compound  space group  method  result
LiCrSe2  R-3m  DFT-r2SCAN  largest local moment 2.96 μB; μ_0M 0.00 T; energy of the lowest non-ferromagnetic order relative to the ferromagnetic state -1 meV per magnetic atom
RbHgAuSe2  #49  r2SCAN+rVV10, averaged at 300 K  average hole effective mass 1.54 mₑ